Relaxed structures from a DFT study of HCl adsorbed on Si-terminated Mo3Si(110) precovered with 8.9 C per nm²

They can include metastable forms and reference structures, such as a clean host or a free molecule. Learned potentials proposed many of the starting structures, and made any amorphous part.

A slab (C12ClHMo48Si24), relaxed in rev-vdW-DF2 with the first 32 atoms held:
86
Lattice="11.9807 0 0 -3.9936 11.2955 0 0 0 22.5" pbc="T T F"
Si 5.99 0 6
Si 9.984 1.412 6
Si 1.997 2.824 6
Si 5.99 4.236 6
Si -1.997 5.648 6
Si 1.997 7.06 6
Si 5.99 8.472 6
Si -1.997 9.884 6
Mo 0.499 0.706 6.865
Mo 3.494 0.706 6.865
Mo -0.499 3.53 6.865
Mo 8.486 3.53 6.865
Mo 4.493 6.354 6.865
Mo 7.488 6.354 6.865
Mo 0.499 9.178 6.865
Mo 3.494 9.178 6.865
Mo 7.987 0.706 7.729
Mo 5.99 2.118 7.729
Mo 3.994 3.53 7.729
Mo 1.997 4.942 7.729
Mo 0 6.354 7.729
Mo -1.997 7.766 7.729
Mo 7.987 9.178 7.729
Mo 5.99 10.589 7.729
Mo 1.498 2.118 8.594
Mo 10.483 2.118 8.594
Mo 6.489 4.942 8.594
Mo 9.485 4.942 8.594
Mo 2.496 7.766 8.594
Mo 5.491 7.766 8.594
Mo -1.498 10.589 8.594
Mo 1.498 10.589 8.594
Si 0.003 4.264 9.405
Si 4 5.642 9.414
Si -0.057 8.394 9.448
Si 3.987 9.921 9.411
Si 7.966 11.294 9.403
Si 4.005 1.419 9.491
Si 7.932 2.795 9.451
Si 7.995 7.101 9.48
Mo 9.389 0.674 10.369
Mo 6.523 0.768 10.437
Mo 2.547 3.565 10.363
Mo 1.448 6.259 10.374
Mo -2.555 9.209 10.353
Mo 6.437 9.29 10.365
Mo 5.458 3.532 10.487
Mo -1.478 6.42 10.546
Mo 10.032 3.465 11
Mo 8.032 4.886 11.014
Mo 2.035 9.069 10.983
Mo 0.038 10.472 11.039
Mo 0.029 2.059 11.067
Mo 4.043 7.734 11.079
Mo 1.968 0.601 11.204
Mo 6.047 6.389 11.207
Mo 4.54 1.782 12.099
Mo 0.367 4.644 12.063
Mo 4.156 10.469 12.12
C 10.165 1.561 12.198
Mo 3.425 5.148 12.155
C 2.214 7.167 12.188
Mo 8.485 7.832 12.186
Mo 7.275 10.832 12.179
Mo 8.075 2.204 12.403
C 5.408 4.59 12.384
Mo 0.053 7.773 12.412
C -2.823 10.06 12.466
C 6.484 0.979 12.641
Si 2.046 2.85 12.844
C -1.791 6.946 12.799
Si 5.867 8.601 12.886
Si 10.028 5.111 13.042
Si 1.747 10.599 13.005
C 8.366 4.235 13.069
C 2.806 1.24 13.23
C 6.81 7.067 13.232
C 0.144 9.734 13.219
Si 6.795 5.226 13.455
Si -1.398 10.722 13.47
C 1.949 4.572 13.551
C 5.76 10.302 13.597
Si 9.496 0.786 13.926
Si 1.506 6.33 13.857
H -1.938 7.818 14.75
Cl -2.275 8.373 15.897

A slab (C12ClHMo48Si24), relaxed in rev-vdW-DF2 with the first 32 atoms held:
86
Lattice="11.9807 0 0 -3.9936 11.2955 0 0 0 22.5" pbc="T T F"
Si 5.99 0 6
Si 9.984 1.412 6
Si 1.997 2.824 6
Si 5.99 4.236 6
Si -1.997 5.648 6
Si 1.997 7.06 6
Si 5.99 8.472 6
Si -1.997 9.884 6
Mo 0.499 0.706 6.865
Mo 3.494 0.706 6.865
Mo -0.499 3.53 6.865
Mo 8.486 3.53 6.865
Mo 4.493 6.354 6.865
Mo 7.488 6.354 6.865
Mo 0.499 9.178 6.865
Mo 3.494 9.178 6.865
Mo 7.987 0.706 7.729
Mo 5.99 2.118 7.729
Mo 3.994 3.53 7.729
Mo 1.997 4.942 7.729
Mo 0 6.354 7.729
Mo -1.997 7.766 7.729
Mo 7.987 9.178 7.729
Mo 5.99 10.589 7.729
Mo 1.498 2.118 8.594
Mo 10.483 2.118 8.594
Mo 6.489 4.942 8.594
Mo 9.485 4.942 8.594
Mo 2.496 7.766 8.594
Mo 5.491 7.766 8.594
Mo -1.498 10.589 8.594
Mo 1.498 10.589 8.594
Si 0.004 4.264 9.405
Si 4 5.644 9.414
Si 3.988 9.92 9.412
Si 7.966 11.293 9.402
Si 4.005 1.42 9.494
Si 7.934 2.795 9.452
Si 7.996 7.103 9.478
Si -0.06 8.394 9.452
Mo 9.389 0.676 10.369
Mo 6.522 0.769 10.435
Mo 2.545 3.567 10.359
Mo 1.442 6.263 10.374
Mo -2.554 9.211 10.356
Mo 6.441 9.288 10.366
Mo 5.46 3.533 10.483
Mo -1.484 6.416 10.538
Mo 10.034 3.468 11.002
Mo 8.032 4.887 11.015
Mo 2.033 9.07 10.983
Mo 0.037 10.474 11.042
Mo 0.027 2.057 11.068
Mo 4.04 7.735 11.079
Mo 1.965 0.599 11.206
Mo 6.051 6.395 11.203
Mo 4.542 1.789 12.101
Mo 0.371 4.647 12.063
Mo 3.43 5.152 12.143
Mo 4.158 10.469 12.117
C 10.163 1.562 12.2
C 2.213 7.17 12.19
Mo 8.495 7.835 12.199
Mo 7.274 10.833 12.181
Mo 8.074 2.209 12.405
C 5.406 4.596 12.381
Mo 0.05 7.781 12.418
C -2.827 10.057 12.482
C 6.484 0.983 12.636
Si 2.029 2.855 12.835
C -1.784 6.937 12.768
Si 5.863 8.598 12.886
Si 1.751 10.603 13.004
C 8.361 4.24 13.072
Si 10.031 5.109 13.051
C 2.802 1.251 13.219
C 6.816 7.071 13.238
C 0.148 9.741 13.225
Si 6.789 5.228 13.454
Si -1.394 10.734 13.472
C 1.981 4.569 13.582
C 5.76 10.301 13.598
Si 9.491 0.785 13.926
Si 1.495 6.324 13.851
H 3.404 4.085 15.116
Cl 4.355 3.761 15.967

A slab (C12ClHMo48Si24), relaxed in rev-vdW-DF2 with the first 32 atoms held:
86
Lattice="11.9807 0 0 -3.9936 11.2955 0 0 0 22.5" pbc="T T F"
Si 5.99 0 6
Si 9.984 1.412 6
Si 1.997 2.824 6
Si 5.99 4.236 6
Si -1.997 5.648 6
Si 1.997 7.06 6
Si 5.99 8.472 6
Si -1.997 9.884 6
Mo 0.499 0.706 6.865
Mo 3.494 0.706 6.865
Mo -0.499 3.53 6.865
Mo 8.486 3.53 6.865
Mo 4.493 6.354 6.865
Mo 7.488 6.354 6.865
Mo 0.499 9.178 6.865
Mo 3.494 9.178 6.865
Mo 7.987 0.706 7.729
Mo 5.99 2.118 7.729
Mo 3.994 3.53 7.729
Mo 1.997 4.942 7.729
Mo 0 6.354 7.729
Mo -1.997 7.766 7.729
Mo 7.987 9.178 7.729
Mo 5.99 10.589 7.729
Mo 1.498 2.118 8.594
Mo 10.483 2.118 8.594
Mo 6.489 4.942 8.594
Mo 9.485 4.942 8.594
Mo 2.496 7.766 8.594
Mo 5.491 7.766 8.594
Mo -1.498 10.589 8.594
Mo 1.498 10.589 8.594
Si 0.004 4.264 9.406
Si 4 5.644 9.413
Si 3.988 9.92 9.412
Si 7.966 11.293 9.402
Si 4.005 1.42 9.493
Si 7.934 2.795 9.452
Si 7.996 7.103 9.478
Si -0.06 8.394 9.452
Mo 9.389 0.676 10.369
Mo 6.522 0.77 10.435
Mo 2.546 3.567 10.359
Mo 1.442 6.263 10.374
Mo -2.554 9.211 10.356
Mo 6.441 9.288 10.366
Mo 5.46 3.532 10.483
Mo -1.484 6.415 10.538
Mo 10.034 3.468 11.003
Mo 8.031 4.887 11.015
Mo 2.034 9.07 10.983
Mo 0.037 10.474 11.041
Mo 0.027 2.057 11.068
Mo 4.041 7.735 11.079
Mo 1.965 0.6 11.206
Mo 6.051 6.395 11.203
Mo 4.543 1.79 12.101
Mo 0.371 4.647 12.064
Mo 3.431 5.153 12.143
Mo 4.158 10.469 12.117
C 10.163 1.562 12.2
C 2.213 7.17 12.19
Mo 8.496 7.835 12.199
Mo 7.274 10.833 12.181
Mo 8.074 2.209 12.406
C 5.408 4.595 12.379
Mo 0.049 7.781 12.418
C -2.827 10.057 12.482
C 6.484 0.982 12.636
Si 2.03 2.855 12.836
C -1.784 6.937 12.768
Si 5.863 8.599 12.886
Si 1.75 10.603 13.004
C 8.361 4.24 13.072
Si 10.031 5.109 13.052
C 2.803 1.251 13.22
C 6.816 7.071 13.238
C 0.147 9.741 13.226
Si 6.789 5.228 13.454
Si -1.394 10.734 13.472
C 1.982 4.57 13.582
C 5.76 10.301 13.598
Si 9.49 0.785 13.926
Si 1.495 6.324 13.852
H 3.411 4.109 15.118
Cl 4.367 3.81 15.973

A slab (C12ClHMo48Si24), relaxed in rev-vdW-DF2 with the first 32 atoms held:
86
Lattice="11.9807 0 0 -3.9936 11.2955 0 0 0 22.5" pbc="T T F"
Si 5.99 0 6
Si 9.984 1.412 6
Si 1.997 2.824 6
Si 5.99 4.236 6
Si -1.997 5.648 6
Si 1.997 7.06 6
Si 5.99 8.472 6
Si -1.997 9.884 6
Mo 0.499 0.706 6.865
Mo 3.494 0.706 6.865
Mo -0.499 3.53 6.865
Mo 8.486 3.53 6.865
Mo 4.493 6.354 6.865
Mo 7.488 6.354 6.865
Mo 0.499 9.178 6.865
Mo 3.494 9.178 6.865
Mo 7.987 0.706 7.729
Mo 5.99 2.118 7.729
Mo 3.994 3.53 7.729
Mo 1.997 4.942 7.729
Mo 0 6.354 7.729
Mo -1.997 7.766 7.729
Mo 7.987 9.178 7.729
Mo 5.99 10.589 7.729
Mo 1.498 2.118 8.594
Mo 10.483 2.118 8.594
Mo 6.489 4.942 8.594
Mo 9.485 4.942 8.594
Mo 2.496 7.766 8.594
Mo 5.491 7.766 8.594
Mo -1.498 10.589 8.594
Mo 1.498 10.589 8.594
Si 11.963 -0.001 9.403
Si 0.005 4.264 9.405
Si 4 5.643 9.415
Si 3.988 9.919 9.408
Si 4.003 1.421 9.492
Si 7.932 2.796 9.451
Si 7.995 7.103 9.48
Si -0.059 8.393 9.452
Mo 9.388 0.676 10.366
Mo 6.517 0.773 10.433
Mo 2.546 3.567 10.363
Mo 1.446 6.264 10.377
Mo -2.551 9.21 10.356
Mo 6.444 9.293 10.363
Mo 5.457 3.535 10.489
Mo -1.481 6.414 10.538
Mo 10.031 3.464 11
Mo 8.032 4.885 11.015
Mo 2.036 9.075 10.984
Mo 0.037 10.475 11.04
Mo 0.028 2.06 11.068
Mo 4.043 7.735 11.078
Mo 1.965 0.6 11.208
Mo 6.05 6.392 11.21
Mo 4.546 1.781 12.102
Mo 0.363 4.645 12.063
Mo 4.155 10.479 12.097
C 10.164 1.56 12.195
Mo 3.423 5.154 12.156
C 2.214 7.173 12.19
Mo 8.498 7.836 12.198
Mo 7.268 10.827 12.187
Mo 8.068 2.205 12.402
C 5.406 4.598 12.385
Mo 0.047 7.78 12.419
C -2.832 10.057 12.486
C 6.489 0.962 12.644
Si 2.046 2.859 12.843
C -1.783 6.937 12.776
Si 5.872 8.604 12.868
Si 10.026 5.109 13.046
Si 1.75 10.587 13.01
C 8.361 4.238 13.071
C 2.808 1.249 13.227
C 6.816 7.075 13.235
C 0.144 9.737 13.227
Si 6.794 5.232 13.457
Si -1.395 10.731 13.471
C 1.949 4.58 13.553
C 5.746 10.291 13.626
Si 9.494 0.788 13.916
Si 1.5 6.337 13.856
H 4.398 9.607 15.111
Cl 3.338 9.182 15.773
